ordered GaP₀.₄Sb₀.₆ (space group Imm2) / r²SCAN+D4 / formation energy per atom: -0.29 eV per atom
Hg4MgSeTe4 (space group R3m) / N12 / formation energy per atom: -0.24 eV per atom
LiInP (space group P-3m1) / PBEsol / formation energy per atom: -0.42 eV per atom
LaSO (space group I4/mmm) / PBEsol / formation energy per atom: -2.69 eV per atom
Ca₂Rh₃P (space group R-3m) / PET-OMAD-S (machine-learned potential) / formation energy per atom: -0.74 eV per atom
Ti3GeO8 (space group C2/m) / PBEsol / formation energy per atom: -2.75 eV per atom
CaBeAsH (space group P3m1) / PBEsol / formation energy per atom: -0.77 eV per atom
ZrNiCu4 (space group F-43m) / TPSS (remark: doubtful: it includes the strain energy of another functional's geometry) / formation energy per atom: -0.16 eV per atom
PtAg (space group P-3m1) / PET-OMat-S (machine-learned potential) / formation energy per atom: 0.00 eV per atom
Hf4AuZnN2 (space group P-6m2) / PET-MAD-S 1.6 (machine-learned potential) / formation energy per atom: -1.10 eV per atom
Hf₂ZrSnS₈ (space group C2/m) / vdW-DF (remark: doubtful: it includes the strain energy of another functional's geometry) / formation energy per atom: -1.44 eV per atom
LiZn₂GaSe₄ (space group I-42m) / vdW-DF2 / formation energy per atom: -0.86 eV per atom
CaAgSb (space group P6₃mc) / mBEEF / formation energy per atom: -0.80 eV per atom
Sc₆InAlN₈ (space group R3m) / PET-OMat-S+D3(BJ) (machine-learned potential) / formation energy per atom: -1.72 eV per atom
TiHf2Ga (space group P4/mmm) / PBEsol / formation energy per atom: -0.29 eV per atom
Rh2CuAl5 (space group Pm) / r²SCAN / formation energy per atom: -0.59 eV per atom